Computed values

According to r2SCAN-D4 geometry with van der Waals radii, Cd(aminopyrazine)2SiF6 at −2% strain has a largest free sphere diameter Df of 3.38 Å.
At the PBE-D4 level, Ni(pyz)2(SnF6) shows a largest free sphere diameter Df of 3.00 Å, a magnitude of the CO2 adsorption energy of 58.3 kJ/mol, a magnitude of the C2H2 adsorption energy of 58.3 kJ/mol and a binding energy E_bind for Xe of 35.8 kJ/mol.
According to r2SCAN-D4 geometry with van der Waals radii, Mn(pyrazine)2GeF6 has a largest free sphere diameter Df of 3.71 Å.